| crystal | symmetry | system | functional | remark | result |
|---|---|---|---|---|---|
| hexagonal Co<sub>3</sub>Cr | P6<sub>3</sub>/mmc, No. 194 | - | LDA+SOC | - | net moment 0.00 μB/atom |
| FeCo3Ni8 | P-31m | - | WC | - | density of states within about 0.4 eV of the Fermi level 1.152 states/eV per atom; spin polarisation near the Fermi level -61.99 %; largest spin moment on one atom 2.732 μB |
| cubic CuIrRhSi | F-43m, No. 216 | lithium replacing copper (Li<sub>Cu</sub>), substitution level 1/8 | HSE06 | - | substitution energy -1.51 eV |
| trigonal Ba<sub>3</sub>O<sub>9</sub>SrTa<sub>2</sub> | P-3m1, No. 164 | - | PBEsol | - | highest zone-centre vibration of the computed cell 832.4 cm⁻¹ |
| Mo4S5Se2Te | Pm | sheet, 1 layer | r2SCAN+D3(BJ)-ATM+SOC | - | hole mass (harmonic mean over directions) 0.576 m_e |
| monoclinic Al<sub>4</sub>Cu<sub>2</sub>Ti<sub>3</sub> (001) | C2/m, No. 12 | 20.3 Å thick | LDA | - | calculated band gap 0.00 eV |
| orthorhombic KMgRbSnTe<sub>4</sub> | I222, No. 23 | - | HSE06 | - | mean electron mass 0.40 m_e |
| monoclinic Al<sub>4</sub>GaIn<sub>3</sub>N<sub>6</sub>P<sub>2</sub> | Cm, No. 8 | - | HSE06 | doubtful: it includes the strain energy of another functional's geometry | energy of mixing from Ga2Al2N3P and In2Al2N3P in the Cmm2 structure 15.53 meV/atom |
| rhombohedral Nb<sub>2</sub>O<sub>8</sub>Sr<sub>3</sub> | R-3m, No. 166 | - | r2SCAN | - | mean electron mass 0.45 m_e |
| rhombohedral AgCu<sub>2</sub>Ni (11-20) | R-3m, No. 166 | 3.9 Å thick | HSE06 | - | net moment 0.23 μB/atom |
| tetragonal BCr<sub>2</sub> | I4/mcm, No. 140 | - | PBEsol | - | density of states within about 0.4 eV of the Fermi level 0.818 states/eV per atom |
| monoclinic S<sub>3</sub>Se<sub>3</sub>Sn<sub>4</sub>Te<sub>2</sub> | Pm, No. 6 | - | PBEsol | - | density of states within about 0.4 eV of the Fermi level 0.228 states/eV per atom |
| trigonal CaO<sub>6</sub>PdSe (11-20) | P312, No. 149 | 7.5 Å thick | HISS | - | ionization energy 8.23 eV |
| monoclinic Mo<sub>3</sub>S<sub>5</sub>Se<sub>3</sub>Ti | Cm, No. 8 | neutral sulfur on the molybdenum site (S<sub>Mo</sub>) (site 2 of 3), 24-atom host supercell | r2SCAN+D3(BJ) | - | density of states within about 0.4 eV of the Fermi level 0.361 states/eV per atom |
| TaRuCu4 | F-43m | - | PBEsol | - | volume 12.4 Å³/atom |
| monoclinic Cd<sub>2</sub>Te<sub>3</sub>Zn | C2, No. 5 | - | PET-MAD-S 1.6 (machine-learned potential) | - | shear modulus (Hill average) 16.36 GPa; Young's modulus (Hill average) 43.28 GPa; Poisson's ratio (Hill average) 0.323; longitudinal speed of sound in a polycrystal 3.320 km/s; transverse speed of sound in a polycrystal 1.697 km/s; elastic Debye temperature 176.8 K |